First-principles data

Compound & Symmetry & System & Method & Result \\
\hline
cubic Cs4LiCa3Br12 & Im-3m, #229 & - & DFT-HSE06 & theoretical gap of one spin 5.87 eV \\
rhombohedral Mg4CuAg2 & R-3m, #166 & - & DFT-r2SCAN & resistivity times mean free path along worst axis 21.3 ×10⁻¹⁶ Ω m² \\
tetragonal SrCaLa2Ir & P4/mmm, #123 & - & DFT-r2SCAN & electrons per atom (filled shells, La 5d) 2.3; band centre from the Fermi level (filled shells, La 5d) -1.68 eV; electrons per atom (filled shells, La 4f) 0.2; band centre from the Fermi level (filled shells, La 4f) -1.97 eV; electrons per atom (filled shells, Ir 5d) 8.1; band centre from the Fermi level (filled shells, Ir 5d) -2.78 eV \\
monoclinic Cs3Mo2O8H & C2/m, #12 & - & DFT-r2SCAN & hole mass (at 11° from the normal to the ab plane) 6.8 m_e; hole mass (along b) 13 m_e; hole mass (at 11° from a) 18 m_e \\
RbCaPuBr6 & P-31c & - & r2SCAN+U & band centre from the valence band top (filled shells, Br 4p) -1.96 eV \\
rhombohedral copper(I) nitrate & R-3c, #167 & - & DFT-r2SCAN & shear modulus 21.2 GPa; Young's modulus 58.3 GPa; Poisson ratio 0.38; density 4.20 g/cm³; hydrostatic bulk modulus 75.6 GPa; universal anisotropy index 0.57 \\
orthorhombic diruthenium phosphide & Pnma, #62 & - & DFT-r2SCAN & states at the Fermi level per eV per atom of its element (Ru 4d) 0.93; states at the Fermi level per eV per atom of its element (P 3p) 0.087 \\
monoclinic SrPd2InSn & P2_1/m, #11 & 119Sn Mössbauer spectroscopy & DFT-r2SCAN & isomer shift against CaSnO3 or SnO2 (Sn) 1.82 mm/s; quadrupole splitting (Sn) 0.32 mm/s; field gradient Vzz (Sn) -3.39 ×10²¹ V/m²; field gradient's asymmetry (Sn) 0.89 \\
monoclinic Ag3In2(PO4)3 & C2/c, #15 & - & DFT-r2SCAN & field gradient Vzz (In) -6.44 ×10²¹ V/m²; field gradient's asymmetry (In) 0.50; quadrupole coupling size (In) 120 MHz; highest NQR line (In) 19.6 MHz \\
monoclinic RbAuSe2S & C2/c, #15 & - & r2SCAN+rVV10 & hole mass (at 19° from the normal to the bc plane) 0.47 m_e; hole mass (at 19° from c) 1.1 m_e; hole mass (along b) 1.2 m_e \\
ilmenite-type NiMnO3 & R-3, #148 & - & r2SCAN+U shifted to the HSE06 gap & refractive index at 589 nm (across c) 2.70; refractive index at 589 nm (along c) 2.64 \\
tetragonal BaMg2AgGa & I4mm, #107 & - & DFT-r2SCAN & absorption of a small sphere in water (400 to 700 nm) 21 μm²/μm³; absorption of a small sphere in water (700 to 1350 nm) 4.4 μm²/μm³ \\
Ac2MnFeO6 & Cmmm & - & DFT-HSE06 & sizes of the largest moments within atomic spheres (Fe) 3.94 μB; sizes of the largest moments within atomic spheres (Mn) 3.27 μB \\
orthorhombic Ag6ZnSn & Amm2, #38 & - & DFT-r2SCAN & absorption of a small sphere in water (400 to 700 nm) 17 μm²/μm³; absorption of a small sphere in water (700 to 1350 nm) 2.4 μm²/μm³ \\
cubic NpNi4Hg & F-43m, #216 & - & DFT-r2SCAN & sizes of spin moments (with spin-orbit coupling, Np) 2.86 μB \\
tetragonal La2Cu4GaSn3 & P-4m2, #115 & - & DFT-r2SCAN & colour CIELAB (L*) 76; colour CIELAB (a*) -1; colour CIELAB (b*) 3; colour CIELAB (C*) 3 \\
cubic Ta3CoGa2C & Fd-3m, #227 & - & DFT-r2SCAN & theoretical band gap 0.00 eV \\
orthorhombic Mg3Zn2Ga2 & Immm, #71 & - & DFT-r2SCAN & colour CIELAB (L*) 90; colour CIELAB (a*) -2; colour CIELAB (b*) 0.00; colour CIELAB (C*) 2 \\
cubic CaAgAuIn & F-43m, #216 & - & DFT-r2SCAN & mean Bader charge (Ca) 1.38 e; mean Bader charge (Ag) -0.48 e; mean Bader charge (Au) -1.12 e; mean Bader charge (In) 0.22 e \\
BaZn2F7 & Cmmm & - & DFT-r2SCAN & site moments (Zn) 0.14 μB \\
VRuGe & P-3m1 & - & DFT-r2SCAN & Curie temperature 613 K; mean field temperature 893 K; Curie Weiss temperature -511 K; magnon bandwidth 584 meV \\
orthorhombic ZrCuAl & Imm2, #44 & - & DFT-r2SCAN & interband ε2 (3 eV) 11; interband ε2 (5 eV) 12 \\
monoclinic Sr4RhSn & C2/c, #15 & - & DFT-r2SCAN & log moment slope with log volume -0.99; hydrostatic bulk modulus 21.8 GPa \\
monoclinic Ba4WN4Cl2 & P2_1/m, #11 & - & r2SCAN+rVV10 & mean Bader basin volume (Ba) 26.8 Å³; mean Bader basin volume (W) 12.1 Å³; mean Bader basin volume (N) 18.7 Å³; mean Bader basin volume (Cl) 36.3 Å³ \\